{"compound": "N on O's site in amorphous In-Ga-Zn oxide (In:Ga:Zn = 5:1:6)", "system": "at an O site originally bonded to Zn at 1.90 Å, Zn at 1.93 Å, In at 2.09 Å", "method": "DFT-HSE06", "remark": "a learned potential made the glass; not checked against measurements, and a related check on crystals missed; one site in one model", "O vacancy filling energy relative to ½N2 (q = 0 empty, q = -1 filled, E_F at the CBM, negative if exothermic) [eV]": 0.94, "O vacancy filling energy relative to ½N2 (q = +2 empty, q = -1 filled, E_F at the CBM, negative if exothermic) [eV]": 1.26}
{"compound": "F on O's site in amorphous InGaZnO4 of low density (5.24 g/cm³)", "system": "mean over sites", "method": "DFT-r2SCAN", "remark": "a learned potential made the glass; not checked against measurements", "O vacancy filling energy relative to ½F2 (q = 0 empty, q = +1 filled, E_F at the CBM, negative if exothermic) [eV]": -4.54, "O vacancy filling energy relative to ½F2 (q = +2 empty, q = +1 filled, E_F at the CBM, negative if exothermic) [eV]": -4.56}
{"compound": "substitutional F on the O site in amorphous In-Ga-O (In:Ga = 2:1)", "system": "oxygen site, original nearest neighbors: Ga 1.83 Å, In 2.03 Å, In 2.11 Å", "method": "DD-PBE0", "remark": "a learned potential made the glass; not checked against measurements; one site in one model", "O vacancy filling energy relative to ½F2 (q = 0 empty, q = +1 filled, E_F at the CBM, negative if exothermic) [eV]": -4.16, "O vacancy filling energy relative to ½F2 (q = +2 empty, q = +1 filled, E_F at the CBM, negative if exothermic) [eV]": -4.44}
{"compound": "N_O defect in a-In-Ga-Zn-O with a cation ratio of In:Ga:Zn = 1:2:1", "system": "O site originally coordinated by two Zn at 1.87 and 1.91 Å and one In at 1.99 Å", "method": "DD-PBE0", "remark": "a learned potential made the glass; not checked against measurements, and a related check on crystals missed; one site in one model", "O vacancy filling energy relative to ½N2 (q = 0 empty, q = -1 filled, E_F at the CBM, negative if exothermic) [eV]": -0.03, "O vacancy filling energy relative to ½N2 (q = +2 empty, q = -1 filled, E_F at the CBM, negative if exothermic) [eV]": -2.05}